Calculated properties

[r²SCAN on r²SCAN+rVV10 geometries] free-standing (01-11) film of hexagonal La2O3, space group P-3m1, 6 cation layers thick, 1 × (3 O → 2 N) per face per 55 Å² cell, 2×1 surface cell, indices w.r.t. the 3.9 × 3.9 × 6.1 Å cell (remark: not checked against measurements): γ_surf (mean of both faces, relative to the crystal and free NH3 and H2O at 0 K) = 2.9 J m⁻², energy relative to the bulk hexagonal (P-3m1) phase and free NH3 and H2O at 0 K = 814.3 meV per cation, reaction energy per 3 O replaced by 2 N in the bare film, consuming NH3 and releasing H2O (negative if favorable) = 7.205 eV, unsigned vacuum potential jump ΔV_vac between opposite faces = 0.00 eV
[RPBE on r²SCAN geometries] amorphous Ta36Si14N50 with one added Zn atom, relaxation started from the biggest holes in the network, averaged over sites (remark: the same calculation in r2SCAN missed its lab check; a learned potential made the glass; other atoms move most in some hops; the glass settled further at some sites; a lower path may be missing; an estimate, as the glass settled further at some sites; single hops understate the barrier to diffusion): transition-state solution energy for the easiest hop, relative to bulk zinc = 2.29 eV
[HSE06 on r²SCAN geometries] a-InZnO (In:Zn = 2:1), O atom (bonded to 1 In and 3 Zn; 2.57 Å from the defect) at interstitial H (charge +1; as a hydroxyl; nearest metals Zn at 2.4 Å, Zn at 2.6 Å, In at 2.7 Å, In at 2.9 Å and In at 2.9 Å) (remark: such values missed their lab check; a learned potential made the glass): C_Q(¹⁷O) = -3.18 MHz
[r²SCAN+rVV10] α-quartz SiO2(10-10) with 7.6 vicinal silanols per nm², band of the symmetric Si-C stretch of CH3 bonded to Si (mixed with the symmetric Si-O stretch of O bonded to two Si; one mode per cell) at the reacting site after the step O-H* + SiMe3(NMe2) → O-SiMe3* + HNMe2, 1.3 nm² cell (remark: such values missed their lab check in r2SCAN+rVV10; the product may have lower forms; less sure, as it couples to atoms that were held): harmonic normal-mode frequency = 599 cm^-1, harmonic wavenumber with deuterium substituted for hydrogen = 549 cm^-1
[optB88-vdW//rev-vdW-DF2] the reaction Al(N(CH3)2)2* → Al(N(CH3)2)* + N(CH3)2* on Al-terminated NiAl(100) (remark: this method puts whole depositions too far uphill): ΔE_rxn (species adsorbed separately) = -0.14 eV
[LAK on r²SCAN geometries] P-4m2 phase of Si3Ge with titanium substituted for 2.08% of its silicon atoms (7.5×10²⁰ dopants per cm³), ordered alloy, periodic array of neutral dopants, site beside 2 Si and 2 Ge, at the undoped r2SCAN lattice, no spin-orbit coupling (remark: not checked against measurements): number of free carriers per dopant atom in the host bands = 0.00
[HSE06-D3(BJ)//r²SCAN+rVV10] H-covered Si0.5Ge0.5(100) surface (2×1, 1 H on each dimer atom), etch step (*Si)2(*SiH)Ge(OH) + H2O(g) + H2O(g) → (*Si)2Ge(OH)2 + *SiH2 + H2O(g) (H2O breaking the Ge-Si dimer bond, with a second H2O as the proton's relay), cleavage of the 2.46 Å bond of the Ge initially coordinated by O at 1.81 Å and Si at 2.40, 2.41 and 2.46 Å, cell area 1.22 nm² (remark: r2SCAN+rVV10 missed its lab check on barriers; a lower path may exist; one random arrangement of the alloy; the saddle may be that of another motion): intrinsic activation barrier (referenced to the adsorbed reactants) = 1.57 eV, transition-state energy minus the sum of the isolated reactant energies = 0.67 eV, reverse barrier from the adsorbed products = 1.20 eV
[HSE06] α-quartz germanium dioxide in P3121, fluorine substituting for oxygen (FO), total spin moment of 0 μB in the +1 charge state and 1 μB in the 0 charge state (remark: one charge is never the lowest (negative U); one vibration describes it poorly; from an extrapolated curve; such values missed their lab check): S_HR in charge state 0, from the geometry of charge state +1 = 81
[HISS] interstitial O at the interfaces of SiO2 on both polar surfaces of Al0.25Ga0.75N, 0.5 Å into the amorphous SiO2 from interface 2, the N face, (000-1), of Al0.25Ga0.75N against SiO2, bonded to 1 Ga + 1 Si at charge +2, bonded to 1 Ga + 1 Si at charge -2 (remark: one site in one model; the defect moves or rebonds away from this site; the same calculation in HSE06 missed its lab check): trap energy E_T − E_V for the +1/0 transition, with respect to the Al0.25Ga0.75N valence band = 1.26 eV
[binary-encounter-Bethe (BEB) theory on G0W0 levels//ωB97X-D3(BJ)] gaseous Si(O)MeCl, name: chloro(methyl)oxosilicon (remark: not checked against measurements): σ_ion (total, electron impact, 100 eV) = 10.5 Å², σ_ion (total, electron impact, 200 eV) = 8.31 Å², σ_ion (total, electron impact, 500 eV) = 4.87 Å², σ_ion (total, electron impact, 1000 eV) = 2.95 Å²
[HSE06] wurtzite AlN in P63mc, S on N's site next to Zr on Al's site, charge +1, spin 1/2, about Cs symmetry, nucleus: Al with 4 N at 1.86 to 1.96 Å, 2.84 Å from the atom with the most spin (remark: the isotropic part lacks core polarization): ²⁷Al isotropic hyperfine coupling constant = 18.2 MHz, axial part b of the aluminum-27 hyperfine interaction (A∥ = A_iso + 2b) = 0.43 MHz
[BEEF-vdW on rescaled rev-vdW-DF2 geometries] interstitial F atom beneath the PtSi(011) surface with Si termination, in the b < a < c setting, the most weakly bound of 8 F adatoms per cell (10.1 nm⁻²), in its most stable site up to 2.37 Å beneath the surface, the others remaining adsorbed (remark: the same calculation in rev-vdW-DF2 missed its lab check on pure metals; the layer reconstructs the surface, and other reconstructions may be lower; metastable, as a structure with a displaced host atom lies lower; reference state: metastable, as a structure with a displaced host atom lies lower): relative energy vs. surface F = 3.04 eV
[PBEsol on HSE06 geometries] theta-alumina, complex formed by magnesium substituting for aluminum and nitrogen substituting for oxygen (MgAl–NO), charge +1, spin 1/2, on the O site with 3 Al at a mean 1.83 Å and the Al site with 6 O at a mean 1.93 Å, about C1 symmetry, nucleus: Mg with 5 O at 1.94 to 2.08 Å, part of the defect, 2.75 Å from the atom with the most spin: ²⁵Mg nuclear quadrupole coupling constant = 14.3 MHz, net spin within the atom's Voronoi cell = 0.010 electrons
[r2SCAN] InP in F-43m, Si on P's site at the In core of the perfect 60° dislocation, Burgers vector 1/2⟨110⟩, line along ⟨110⟩, glide plane (111), core structure: glide set, with a 5/7 ring and a single period, one defect per 16.7 Å of line: d_NN(Si), bulk, q = -1 = 2.53 Å, Löwdin partial charge of Si in the bulk for the -1 charge state = -0.29 e
[HSE06+D3(BJ)] O dangling bond (backed by two Al) with F in place of the O near the interface of amorphous Al2O3 on monolayer WSe2, at a depth of 1.5 Å in amorphous Al2O3 from interface 1 (remark: one site in one model): total spin magnetic moment (q = 0) = 0.00 μ_B, shortest bond distance from the F atom, to a neighbouring Al, charge state 0 = 1.809 Å, partial charge of the fluorine atom from intrinsic atomic orbitals, charge state 0 = -0.51 e
[ωB97M-V with measured sublimation enthalpies and rev-vdW-DF2's formation energy of the solid] conversion of 5 TiF4 and 24 SiH2Cl2 gas molecules into one formula unit of solid Ti5Si3 plus 5 SiF4, 16 SiHCl3 and 16 H2 in the gas phase (remark: this method missed its lab check): 298 K reaction enthalpy = -9.92 eV
[rev-vdW-DF2] uncovered MgO(100), band of the antisymmetric deformation of CH3 bonded to Mg and Si (mixed with the antisymmetric deformation of CH3 bonded to N; antisymmetric deformation of CH3 bonded to Si; 3 modes per cell) at the reacting site after the step SiMe3(NMe2) → SiMe3* + NMe2*, cell area 1.4 nm² (remark: such values missed their lab check in r2SCAN+rVV10; the product may have lower forms): intensity-weighted average harmonic wavenumber = 1406 cm^-1
[HSE06 on r²SCAN+rVV10 geometries] rocksalt-structured GaN with 8.33% of its cation sites taken by Ca and 8.33% by Sn, relaxed lattice parameters and positions (zero stress), one Ga40Ca4Sn4N48 SQS, no configurational averaging (remark: not checked against measurements): valence band edge relative to the wurtzite VBM, with levels aligned at the anions = 0.03 eV, lowest unoccupied level relative to that of the wurtzite phase, aligned at the anions = 0.07 eV
[HSE06] cubic yttrium oxide, complex formed by fluorine substituting for oxygen and fluorine substituting for oxygen (FO–FO), q = +1, S = 1/2, approximately C1 symmetry (remark: this charge is never the stable one): total spin population on the F atoms = 0.19 electrons, total spin population on the O atoms = 0.29 electrons, total spin population on the Y atoms = 0.53 electrons
[r²SCAN on HSE06 geometries] BN in F-43m, interstitial H next to interstitial H, charge +1, spin 1/2, about C3v symmetry, nucleus: N with 1 H at 0.98 Å and 3 B at 1.54 Å, 3.71 Å from the atom with the most spin (remark: this charge is never the stable one): ¹⁴N quadrupole coupling constant e²qQ/h = 1.59 MHz, net spin within the atom's Voronoi cell = 0.018 electrons
[harmonic transition-state theory on rev-vdW-DF2] surface reaction CC(O)O_ads → CO2_ads + C_ads over Ir(100) (remark: this method missed its lab check on barriers): log10(k_1/s⁻¹), forward step, T = 200 °C = 7.7, log10(k_1/s⁻¹), forward step, T = 300 °C = 8.8, log10(k_1/s⁻¹), forward step, T = 400 °C = 9.6, lg(k_rev/s⁻¹) at 300 °C, site-normalised, unit coverages = 4.7
[RPBE//rev-vdW-DF2] CH3NH2(ads) → CH3(ads) + NH2(ads) on η2-phase CuAl(001), Al/Cu-terminated, Miller indices referred to axes b < c < a (remark: not checked against measurements): ΔE_rxn (species adsorbed separately) = -0.95 eV
[DD-r²SCAN] monoclinic gallium oxide, complex formed by calcium substituting for gallium and lithium substituting for gallium (CaGa–LiGa), most favourable atomic arrangement for each defect charge (remark: not checked against measurements): lowest eigenvalue of the elastic dipole tensor in charge state -1, with the Fermi level at the VBM (positive for lattice expansion) = 1.1 eV, middle eigenvalue of the elastic dipole tensor, charge state -1, E_F at the valence band maximum (positive for lattice expansion) = 17.4 eV, P_1 in the -1 charge state for E_F = E_v (elastic dipole principal values ordered P_1 ≥ P_2 ≥ P_3, positive for dilatation of the crystal) = 19.4 eV
[r²SCAN+rVV10//rev-vdW-DF2] reaction Ni(CH2CHCH2)(Cp)* → Ni(CH2CHCH)(Cp)* + H* on Si-terminated NiSi2(111) precovered with 5.2 CH2CHCH2 per nm², surface cell area 1.15 nm² (remark: the same calculation in rev-vdW-DF2 missed its lab check on clean surfaces' barriers; the layer has a lower arrangement that the search missed; the surface itself rearranges; counts from the reactant's rearranged layer; the top may be too high, as its layer is in a higher form than the reactant's; the search may have missed a lower arrangement of the layer): saddle-point energy with respect to the gaseous reactant = 1.16 eV
[r²SCAN ΔSCF on r²SCAN+rVV10 geometries] pristine Ru(0001), C atom (bonded to 3 H and Si; one of 2 alike) of intact adsorbed SiMe2Cl2, adsorbate coverage of 0.99 per nm² (remark: its lab check passed, but had no case like this; at best metastable, as a reacted form is lower; the hole is probably overscreened in this small cell): C 1s core-level binding energy relative to E_F (calibrated against one experimental peak) = 284.76 eV
[r2SCAN] amorphous InGaZnO4 (cooled at 3 K/ps), O atom (bonded to 2 Ga and 1 Zn; 2.46 Å from the defect) at interstitial H (charge -1; as H on metal; nearest metals Zn at 1.6 Å, Ga at 1.7 Å, Zn at 3.0 Å, Ga at 3.2 Å and In at 3.3 Å) (remark: such values missed their lab check; a learned potential made the glass; usually not the lowest form at this charge): C_Q(¹⁷O) = -4.36 MHz, asymmetry parameter η of the electric field gradient tensor = 0.47
[r²SCAN+rVV10] phosphorus-doped oxide (PSG) with 1 P per 8 Si (Si32P4O74 cell), reaction Si-O + CH3OH → Si-OCH3 + H-O of one molecule with one Si-O bond, initial state with the molecule next to one representative site: d(Si–O) = 1.62 Å, ∠Si–O–Si = 131°, attacked Si neighbors 4 O, leaving O neighbors 2 Si (remark: the glass is a bond-switching model): Si–O distance (attacked atom to leaving atom) = 1.62 Å, distance between the attacked Si and the O of the molecule = 3.14 Å, d(O_molecule–H_transferred) = 0.98 Å, distance between the leaving O and the transferred H = 3.37 Å
[DD-PBE0 on HSE06 geometries] o-hafnium oxide in Pca21, complex formed by magnesium substituting for hafnium and tantalum substituting for hafnium (MgHf–TaHf), charge 0, spin 1/2, about C1 symmetry, nucleus: O with 1 Mg at 2.10 Å and 2 Hf at 2.24 Å, with the most spin (remark: this charge is never the stable one; the electron may be partly the host's own): Fermi contact hyperfine coupling a_iso of ¹⁷O = -44.7 MHz, uniaxial hyperfine constant b of the oxygen-17 nucleus (A∥ = a + 2b) = -124 MHz, eQV_zz/h at the ¹⁷O nucleus = -14.1 MHz, net spin within the atom's Voronoi cell = 0.831 electrons
[TASK] Si DB (N_3 back-bonds) with added F, Si3N4 on polar Al0.25Ga0.75N, near-interface, 1.0 Å into amorphous Si3N4 from interface 2 (N face, (000-1), of Al0.25Ga0.75N) (remark: one site in one model; one charge is only metastable; the glass itself may hold the carrier; a lower structure may be missing; the carrier is trapped on other atoms nearby; the same calculation in HSE06 missed its lab check): trap energy E_T − E_V for the +1/0 transition, with respect to the Al0.25Ga0.75N valence band = 0.23 eV
[G0W0@ωB97X-D3(BJ)//ωB97X-D3(BJ)] gaseous Si(vinyl)Cl3, name: trichloro(vinyl)silane (remark: not checked against measurements): BE of occupied level 13 (levels counted from the highest, degeneracies grouped) = 24.9 eV, BE of occupied level 14 (levels counted from the highest, degeneracies grouped) = 25.4 eV, BE of occupied level 15 (levels counted from the highest, degeneracies grouped) = 26.4 eV
[r2SCAN] a-GaZnO (Ga:Zn = 2:1), Zn atom (bonded to 4 O; 3.13 Å from the defect) at interstitial H (charge -1; as a hydroxyl; nearest metals Ga at 2.4 Å, Ga at 2.6 Å, Ga at 2.9 Å, Zn at 3.0 Å and Ga at 3.1 Å) (remark: not checked against measurements; a learned potential made the glass; metals trap two of the electrons; without the cell's charged background, about 0.2 eV higher per unit of positive charge; with the core hole its sign may differ): Zn 1s XPS binding energy shift (initial-state approximation) referenced to the mean of all Zn sites in the defect-free film = 0.57 eV, Zn 1s BE shift (initial state only, same atom, defective minus pristine) = 0.20 eV
[RPBE] isolated Mo adatom on Ta(110) with 25% Mg in the top layer (remark: not checked against measurements; the adatom is metastable, as it's lower once it enters or rearranges the surface; the added element's arrangement is assumed): adatom–substrate atom exchange barrier = 0.771 eV